| Crystal | Space group | Functional | n-type DOS effective mass [m_e] | Effective density of states for electrons at T = 300 K [per cm³] | Energy difference between the first and second conduction bands [eV] | Effective mass (holes) [m_e] | Density of states effective mass of holes [m_e] | Effective density of states in the valence band at 300 K [per cm³] |
|---|---|---|---|---|---|---|---|---|
| barium indium telluride (BaIn2Te4) | I422, #97 | r2SCAN+rVV10 | 0.25 | 3.2e+18 | 1.82 | 0.59 | 0.97 | 2.4e+19 |